formula; symmetry; case; method; remark; result; measured
hydrogen-passivated Si(100)-2×1 surface with a single H on every dimer atom; -; "O atom (in C5H6F3O2; bonded to H and C; donating an H bond to O) of reacted trifluoroacetylacetone (enol) (turned into C5H6F3O2 (with H from the slab, on Si)), 0.85 nm⁻² coverage"; PBEsol ΔSCF on r2SCAN+rVV10 geometries; "not checked against measurements; other products may be lower"; core-level O 1s binding-energy shift (relative to O bonded to H and C in gaseous Htfac) -2.00 eV; -
(243) Ni surface; No. 225; vicinal to (111), no surface reconstruction; PBEsol; not checked against measurements; work function 4.85 eV; Ni (Fm-3m): work function 5 eV (approximate, surface before oxidation)